clean (100) facet of MgO, ordered monolayer of the sulfonic acid C10H5F17O3S (R-SO3H → RSO3* + H*, R = 1H,1H,2H,2H-perfluorodecyl, H* on a surface anion), coverage 3.25 molecules nm⁻², 2 per surface cell; rev-vdW-DF2 (remark: this kind of calculation missed its lab check; such changes were mostly too negative); change in work function on coating (the step in the vacuum level, with no band bending) 1.64 eV
bare α-Al2O3(1-102), ordered monolayer of the amine C4H11N (R-NH2 → RNH2*, R = butyl), 2.74 molecules per nm², 2 per cell; rev-vdW-DF2 (remark: this kind of calculation missed its lab check; such changes were mostly too negative); change in work function on coating (the step in the vacuum level, with no band bending) -1.87 eV
bare wurtzite ZnO(10-10), ordered monolayer of the thiol C11H24OS (R-SH → RS* + H*, R = 11-hydroxyundecyl, H* on a surface anion), coverage 4.47 molecules nm⁻², 3 per surface cell; rev-vdW-DF2 (remark: this kind of calculation missed its lab check; such changes were mostly too negative); change in work function on coating (the step in the vacuum level, with no band bending) -0.93 eV
Co(0001) (clean surface), ordered monolayer of the thiol C12H26S (R-SH → RS* + ½ H2, R = dodecyl), coverage 4.76 molecules nm⁻², 1 per surface cell; BEEF-vdW on rev-vdW-DF2 geometries (remark: this kind of calculation missed its lab check; such changes were mostly too negative); change in work function on coating -1.74 eV
clean (110) facet of RuAl, ordered monolayer of the thiol C6H6S (R-SH → RS* + ½ H2, R = phenyl), coverage 3.19 molecules nm⁻², 2 per surface cell; optB88-vdW on rev-vdW-DF2 geometries (remark: this kind of calculation missed its lab check; r2SCAN+rVV10's magnetism here may be an artefact; such changes were mostly too negative; noisy by about 0.05 eV; a ring has leant over, and binds through its carbons); change in work function on coating -1.23 eV
bare Al(111), ordered monolayer of the carboxylic acid C12H24O2 (R-COOH → RCOO* + ½ H2, R = undecyl), 4.84 molecules per nm², 1 per cell; rev-vdW-DF2 (remark: this kind of calculation missed its lab check; such changes were mostly too negative; a thicker slab binds a little more weakly); change in work function on coating -1.69 eV
W(110) (clean surface), ordered monolayer of the phosphonic acid C6H2F5O3P (R-PO(OH)2 → RPO3H* + ½ H2, R = pentafluorophenyl), coverage 4.04 molecules nm⁻², 2 per surface cell; optB88-vdW on rev-vdW-DF2 geometries (remark: this kind of calculation missed its lab check; such changes were mostly too negative; noisy by about 0.05 eV); change in work function on coating -1.07 eV
bare m-ZrO2(-111) surface, ordered monolayer of the phosphonic acid C11H25O4P (R-PO(OH)2 → RPO3H* + H*, R = 11-hydroxyundecyl, H* on a surface anion), coverage 4.51 molecules nm⁻², 2 per surface cell; rev-vdW-DF2 (remark: this kind of calculation missed its lab check; such changes were mostly too negative; a proton has passed between the heads, so the equation gives their average form); change in work function on coating (the step in the vacuum level, with no band bending) -0.82 eV
bare tetragonal SrTiO3(001), TiO2-ended, ordered monolayer of C6H6O (R-OH → RO* + H*, R = phenyl, H* on a surface anion), coverage 2.2 molecules nm⁻², 2 per surface cell; r²SCAN+rVV10 on rev-vdW-DF2 geometries (remark: this kind of calculation missed its lab check; such changes were mostly too negative); change in work function on coating (the step in the vacuum level, with no band bending) 0.20 eV
clean (100) facet of TiC, ordered monolayer of the amine C4H11N (R-NH2 → RNH2*, R = butyl), coverage 3.57 molecules nm⁻², 1 per surface cell; optB88-vdW on rev-vdW-DF2 geometries (remark: this kind of calculation missed its lab check; such changes were mostly too negative; noisy by about 0.05 eV); change in work function on coating -1.97 eV
clean β-Ga2O3(010) slab, ordered monolayer of the amine C6H7N (R-NH2 → RNH2*, R = phenyl), coverage 1.46 molecules nm⁻², 1 per surface cell; r²SCAN+rVV10 on rev-vdW-DF2 geometries (remark: this kind of calculation missed its lab check; such changes were mostly too negative); change in work function on coating (the step in the vacuum level, with no band bending) -1.60 eV
bare Pt(111), ordered monolayer of the carboxylic acid C7HF5O2 (R-COOH → RCOO* + ½ H2, R = pentafluorophenyl), 3 molecules per nm², 1 per cell; r²SCAN+rVV10 on rev-vdW-DF2 geometries (remark: this kind of calculation missed its lab check; such changes were mostly too negative); change in work function on coating -0.47 eV